With DFT (PBEsol), we obtain for Au5GaSb (space group P4/mmm) an E_form of -0.05 eV atom⁻¹. Calculations on CaCu4Sn (space group F-43m) with HSE06 hybrid DFT (remark: without LO-TO splitting) yield an ω_max(Γ) of 244 cm^-1. Calculations on NbIrPb (space group F-43m) with GW (G0W0 from PBEsol) yield a computed energy band gap of 0.99 eV. With DFT (PBEsol), we obtain for TaNbCo3Cu (space group R3m) (ε_biax = +1.5% in the (0001) plane) (remark: without LO-TO splitting) an ω_max(Γ) of 389 cm^-1.